According to rev-vdW-DF2, PbSe [#63] (+2.4% axial strain in the [100] direction) has a calculated band gap of 0.67 eV. In experiments on unstrained PbSe (phase not stated), the band gap is 0.27 eV (bulk).
According to SevenNet-l3i5 (machine-learned potential), FeMnNi3Pt3 [#99] has a lowest optical phonon at the zone centre (negative if imaginary) of 67.16 cm⁻¹.